compound, symmetry, functional, remark, result
Sc4Ra3O9, #166, r²SCAN + spin-orbit coupling, -, magnitude of the valence-band spin splitting 0.00 meV; valence-band spin-splitting strength α_v 0.00 eV Å; conduction-band spin splitting Δ_c 0.00 meV; spin-splitting strength α in the conduction band 0.00 eV Å
Cs2Sr2C3O9, #199, DFT (r2SCAN), -, "ratio of bulk modulus to shear modulus 2.52; v_l 4.04 km s⁻¹; transverse speed of sound 2.06 km s⁻¹; average speed of sound 2.31 km s⁻¹; T_D 273 K; κ_L,min 0.72 W/(m·K)"
ZnMo4GeC2, #187, DFT (r2SCAN), -, average volume of molybdenum atoms by Bader partitioning 13.7 Å³; average volume of zinc atoms by Bader partitioning 15.9 Å³; average volume of germanium atoms by Bader partitioning 16.7 Å³; average volume of carbon atoms by Bader partitioning 9.3 Å³
PmLuSe3, Cmcm, r²SCAN+rVV10 shifted to the HSE06 gap, -, long-wavelength limit of the optical refractive index n_∞ 2.76; ε_∞ 7.60; real part of the complex refractive index at 589 nm 3.12; birefringence Δn at long wavelengths 0.096; birefringence (λ = 589 nm) 0.227; absorption threshold for vertical transitions at α = 1 μm⁻¹ 2.14 eV
Cr3RhAs4, P2/m, DFT (r2SCAN), -, V_zz(Rh) 1.05 ×10²¹ V/m²; asymmetry parameter of the electric field gradient at Rh 0.35
GaAuLa2, #38, DFT (r2SCAN), -, C44 5.0 GPa; C55 26.2 GPa; C66 29.1 GPa
CaPtGaAl2, I4mm, DFT (r2SCAN), -, bulk modulus B_0 88 GPa
Ga4Pd3Sr2Ge, #115, DFT (r2SCAN), -, interband contribution to ε_2 at 3 eV 6.5; interband contribution to ε_2 at 5 eV 5.0
Cd3(C4O4)2(OH)2, #12, r²SCAN+rVV10, -, O 2p orbital occupancy per atom 4.9; barycentre of the filled part of the O 2p band referenced to the valence band edge E_v -4.53 eV
MoCdTl2F6, #225, r²SCAN+U, -, Mo 4d orbital occupancy per atom 3.9; centroid of the occupied Mo 4d PDOS (E_F = 0) -5.01 eV; F 2p orbital occupancy per atom 5.6; centroid of the occupied F 2p PDOS (E_F = 0) -7.06 eV
SrMoO6Se, #2, DFT (r2SCAN), -, electron DOS effective mass 7.5 mₑ; effective density of states in the conduction band at 300 K 5.2e+20 per cm³; energy separation between the two lowest conduction bands 0.00 eV; effective mass of holes 12 mₑ; valence-band density-of-states effective mass 9.3 mₑ; N_v at 300 K 7.1e+20 per cm³
Co2Zr3Hf, #42, DFT (r2SCAN), -, "plasma frequency 2.52 eV; square root of the mean-square Fermi velocity 2.38 ×10⁵ m/s; ρ_0λ product 19.8 ×10⁻¹⁶ Ω m²; lowest plasma frequency ω_p 2.36 eV; ω_p,max 2.63 eV; ρλ product along the best axis 18.2 ×10⁻¹⁶ Ω m²"
selenium dioxide, #9, r²SCAN+rVV10, -, energy offset between the first and second valence bands 0.20 eV
Ga3IrLa4, #25, DFT (r2SCAN), -, calculated E_g 0.00 eV
B2 RuSc, -, DFT (r2SCAN), "metallic, and in good metals electrons carry most of the heat", "electronic thermal conductivity LσT at 300 K (Wiedemann–Franz) 110 W/(m·K); ratio of bulk modulus to shear modulus 2.65; v_l 5.54 km s⁻¹; transverse speed of sound 2.77 km s⁻¹; average speed of sound 3.11 km s⁻¹; T_D 365 K; κ_L,min 0.96 W/(m·K)"
In4BaF12, #229, DFT (r2SCAN), -, plasma frequency 2.34 eV; square root of the mean-square Fermi velocity 5.90 ×10⁵ m/s; ρ_0λ product 55.1 ×10⁻¹⁶ Ω m²